First-principles data

cubic ZnS in #221
functional: r²SCAN
theoretical bandgap energy: 0.0 eV
experimental value: ZnS (β, zincblende, F-43m): band gap = 3.84 eV

tetragonal LiMn2Rh3 in #123
functional: GGA-PBEsol
R at 589 nm: 62.71 %
n(589 nm): 3.229
optical constant k at λ = 589 nm: 4.093
n(193 nm): 0.852
optical constant k at λ = 193 nm: 2.078

Ba3ZnSe4 in R-3c
functional: HSE
theoretical bandgap energy: 2.7 eV

tetragonal AgBi3As2Te2 in #115
functional: r²SCAN
ΔH_f: 0.1 eV atom⁻¹

hexagonal RbTlSc2Se4 in #187, on the lattice of RbTlSc2S4
functional: HSE
elastic stiffness coefficient c33: 131.8 GPa
elastic stiffness coefficient c44: 44.64 GPa
isotropic Poisson ratio (VRH): 0.289
v_L (polycrystal): 4.456 km s⁻¹
polycrystalline transverse sound velocity: 2.428 km s⁻¹
θ_D^el: 280.3 K

Mg2Ag3PdAl4 in P1
functional: SCAN
theoretical bandgap energy: 0.0 eV

TiWCo3 in Cc
functional: GGA-PBEsol
ρ: 11.08 g cm⁻³
average nearest-neighbour interatomic distance: 2.359 Å
lattice parameter a: 5.215 Å
cell parameter along the b axis: 8.101 Å
unit-cell parameter c: 6.344 Å
angle between the a and c axes of the conventional cell: 114.0 degrees

H-type La2Si2O7 in P-1, -1.5% uniaxial strain along [010]
functional: DD-RSH-CAM
theoretical smallest valence-to-conduction band gap at the same k-point: 8.667 eV

Cd2Sn2SiO8 in C2/m
functional: MACE-MPA-0 (machine-learned potential)
remark: without LO-TO splitting
highest-frequency Γ mode without LO–TO splitting: 805 cm-1

trigonal ZnHg5S2Te4 in #156
functional: r²SCAN
mean atomic volume: 31 A^3/atom

orthorhombic Mo2TiVSe8 in #25
functional: r²SCAN
theoretical bandgap energy: 0.0 eV

tetragonal AgCuAl2S4 in #121, at 15 GPa
functional: r²SCAN
direction-averaged hole mass m_h (harmonic mean): 0.630 m_e